r2SCAN+rVV10 run on Rb3K2InBr6 (space group C2/m) finished: mean Bader charge (Rb) = 0.83 e, mean Bader charge (K) = 0.84 e, mean Bader charge (In) = 0.71 e, mean Bader charge (Br) = -0.82 e
r²SCAN run on Ni7Y2 (space group P63/mmc, no. 194) finished: mean Bader charge (Y) = 1.62 e, mean Bader charge (Ni) = -0.46 e
r²SCAN run on Hf2FeAs2 (space group P63/mmc) finished: mean Bader charge (Hf) = 1.62 e, mean Bader charge (Fe) = -0.36 e, mean Bader charge (As) = -1.44 e
r2SCAN+rVV10 run on BiTlCl4 (space group C2/c, no. 15) finished: mean Bader charge (Tl) = 0.79 e, mean Bader charge (Bi) = 1.74 e, mean Bader charge (Cl) = -0.63 e
r²SCAN run on Fe2V4Nb3 (space group P-1, no. 2) finished: mean Bader charge (Nb) = 0.57 e, mean Bader charge (V) = 0.14 e, mean Bader charge (Fe) = -1.13 e
r2SCAN+U run on WFeO3F2 (space group Cmcm, no. 63) finished: mean Bader charge (Fe) = 1.60 e, mean Bader charge (W) = 3.25 e, mean Bader charge (O) = -1.09 e, mean Bader charge (F) = -0.78 e
r²SCAN run on NiMgLa (space group Pmma, no. 51) finished: mean Bader charge (La) = 1.08 e, mean Bader charge (Mg) = 1.00 e, mean Bader charge (Ni) = -2.08 e
r2SCAN+rVV10 run on NaZn(OH)3·3H2O (space group P-1) finished: mean Bader charge (Na) = 0.89 e, mean Bader charge (Zn) = 1.32 e, mean Bader charge (O) = -1.27 e, mean Bader charge (H) = 0.60 e
r²SCAN run on Nb6C2N (space group P-3m1, no. 164) finished: mean Bader charge (Nb) = 0.93 e, mean Bader charge (C) = -1.90 e, mean Bader charge (N) = -1.77 e
r²SCAN run on SnPd2SrSb (space group P4/nmm, no. 129) finished: mean Bader charge (Sr) = 1.43 e, mean Bader charge (Pd) = -0.75 e, mean Bader charge (Sn) = 0.19 e, mean Bader charge (Sb) = -0.12 e
r²SCAN run on ZnIrB (space group P21/m, no. 11) finished: mean Bader charge (Ir) = -0.55 e, mean Bader charge (Zn) = 0.43 e, mean Bader charge (B) = 0.12 e
r²SCAN run on NpNi4Au (space group F-43m) finished: mean Bader charge (Np) = 1.46 e, mean Bader charge (Ni) = -0.21 e, mean Bader charge (Au) = -0.64 e
r²SCAN run on Ce3NdPm2N6 (space group C2/m) finished: mean Bader charge (Ce) = 1.83 e, mean Bader charge (Nd) = 1.75 e, mean Bader charge (Pm) = 1.76 e, mean Bader charge (N) = -1.79 e
r2SCAN+rVV10 run on Ag2LaCl5 (space group C2/c, no. 15) finished: mean Bader charge (Ag) = 0.62 e, mean Bader charge (La) = 2.12 e, mean Bader charge (Cl) = -0.67 e
r²SCAN run on Ti2Pt2GaAl (space group P-6m2) finished: mean Bader charge (Ti) = 1.36 e, mean Bader charge (Pt) = -2.36 e, mean Bader charge (Ga) = 0.26 e, mean Bader charge (Al) = 1.74 e
r2SCAN+rVV10 run on Ca4BiS2 (space group Cmcm) finished: mean Bader charge (Ca) = 1.39 e, mean Bader charge (Bi) = -2.04 e, mean Bader charge (S) = -1.59 e